Calculated properties

When the recoil ejection of B from the surface of free-standing single-layer hexagonal BN (B recoil at polar 25° from the outward normal, random open azimuth, B outermost with 3 bonds to surface N atoms, 4.06 nm² slab cell, 0 K) is calculated with r²SCAN molecular dynamics (remark: not checked against measurements), the outward kinetic energy left to the B once it has escaped (estimated after a recoil of 21 eV) is 0.66 eV, the outward kinetic energy left to the B once it has escaped (estimated after a recoil of 21.7 eV) is 1.57 eV, the outward kinetic energy left to the B once it has escaped (estimated after a recoil of 23.18 eV) is 3.21 eV and the outward kinetic energy left to the B once it has escaped (estimated after a recoil of 26.44 eV) is 6.38 eV.